Q: What does TASK give for AuRuSc2 in P42/mmc, #131?
A: The density of states N(E) averaged over approximately EF ± 0.4 eV is 0.418 states/eV per atom.

Task: estimate the TM result for Ag2NiPd9 in P4/mmm, #123 (biaxial ε∥ = -2%, (001) plane).
Answer: density of states N(E) averaged over approximately EF ± 0.4 eV 1.137 states/eV per atom and electron spin polarization in an energy window around EF -21.91 %

Q: What does PBEsol give for Sc2MnAgC in P4/mmm (+2.25% shear strain between [001] and [110])?
A: The density of states N(E) averaged over approximately EF ± 0.4 eV is 0.732 states/eV per atom, the max. atomic spin moment ms is 2.212 μB, the strain energy per atom is 1.465 meV atom⁻¹ and the τ is 1.337 GPa.

Q: What does MS-B86bl give for Ni4La4Ge2AsP in Imm2, #44?
A: The density of states N(E) averaged over approximately EF ± 0.4 eV is 0.687 states/eV per atom.

Q: What does rev-vdW-DF2 give for V2WMoS8 in Imm2?
A: The density of states N(E) averaged over approximately EF ± 0.4 eV is 0.315 states/eV per atom, the electron spin polarization in an energy window around EF is -16.74 % and the max. atomic spin moment ms is 0.681 μB.

Task: estimate the optB88-vdW result for HfTi2PdNi3P4 in Pm (+1% biaxial strain in the (001) plane).
Answer: density of states N(E) averaged over approximately EF ± 0.4 eV 0.391 states/eV per atom

Q: What does AM05 give for Ag12Ga3Au in Fmm2 (remark: doubtful: the average over energy may be far from the value at the Fermi level itself, and can even change the other way)?
A: The density of states N(E) averaged over approximately EF ± 0.4 eV is 0.289 states/eV per atom.

Q: What does PBEsol give for CuLa2BaS5 in I4/mcm, #140?
A: The density of states N(E) averaged over approximately EF ± 0.4 eV is 0.522 states/eV per atom.

Task: estimate the HSE06 result for Fe13Ge3 in Pm-3m, #221 (uniaxial [110] strain of +1.5%, laterally clamped).
Answer: density of states N(E) averaged over approximately EF ± 0.4 eV 0.329 states/eV per atom, electron spin polarization in an energy window around EF -29.19 % and max. atomic spin moment ms 3.110 μB

Q: What does SG4 give for Ga2Fe3Si4 in Cmcm, #63?
A: The density of states N(E) averaged over approximately EF ± 0.4 eV is 0.363 states/eV per atom.

Q: What does r2SCAN+rVV10 give for AlGa4Ir in I4/mcm, #140 (biaxial ε∥ = -2.4%, (001) plane) (remark: doubtful: the average over energy may be far from the value at the Fermi level itself, and can even change the other way)?
A: The density of states N(E) averaged over approximately EF ± 0.4 eV is 0.358 states/eV per atom.

Q: What does r2SCAN+D3(BJ) give for C18H10F2N2O4 in P-1 (at 3 GPa)?
A: The density of states N(E) averaged over approximately EF ± 0.4 eV is 0.076 states/eV per atom.

Task: estimate the PBEsol result for CdZnCo2La2 in P-3m1, #164.
Answer: density of states N(E) averaged over approximately EF ± 0.4 eV 0.967 states/eV per atom

Q: What does TPSS give for TaMo3Se8 in P-3m1, #164?
A: The density of states N(E) averaged over approximately EF ± 0.4 eV is 0.505 states/eV per atom.

Q: What does HSE06 give for PbCu2BeSe4 in Ama2, #40 (+1.5% [010]/[001] shear strain)?
A: The density of states N(E) averaged over approximately EF ± 0.4 eV is 0.189 states/eV per atom.

Task: estimate the r2SCAN result for TaLu6O12 in R-3, #148.
Answer: density of states N(E) averaged over approximately EF ± 0.4 eV 0.480 states/eV per atom